Simulation summary

B4 Be2 Y3 in P$\bar{3}$m1, no. 164 was studied in r²SCAN+rVV10, where its formation energy equals -0.35 eV per atom.

Mo1 O6 W1 in P$\bar{1}$, no. 2 was studied in r²SCAN+U+rVV10, where its formation energy equals -2.03 eV per atom.